First-principles data

compound & space group & method & electronic density of states near the Fermi level (within about 0.4 eV) [states/eV per atom] \\
\hline
Ti6Al3C2N & Cm & BLYP & 0.467 \\